{"formula": "B2 RuAl", "sg": "Pm-3m, cubic", "case": "-1.5% [111] uniaxial strain", "xc": "r2SCAN", "basal-plane ρλ [10⁻¹⁶ Ω m²]": 5.585, "ρλ figure of merit for c-axis transport [10⁻¹⁶ Ω m²]": 5.462, "energy difference ΔE with respect to the unstrained lattice [meV per atom]": 3.330, "axial stress under uniaxial loading (tensile positive) [GPa]": -5.531}
{"formula": "BaPdZn2", "sg": "R-3m, rhombohedral", "xc": "r2SCAN", "basal-plane ρλ [10⁻¹⁶ Ω m²]": 12.02, "ρλ figure of merit for c-axis transport [10⁻¹⁶ Ω m²]": 35.69}